DFT results

r2SCAN gives the (02-21) surface of Y3NiRh2 (P-3m1) (no spin) a surface formation energy of 1.42 J/m².
r2SCAN predicts that the In₂HfO₅ (011) surface (Pnma) has a surface formation energy of 1.02 J/m².
r2SCAN gives the CoNiSi (11-2) surface (C2/m) a surface formation energy of 1.98 J/m².
r2SCAN predicts that the Th3P4-type titanium(IV) nitride (310) surface (I-43d) has a surface formation energy of 1.59 J/m².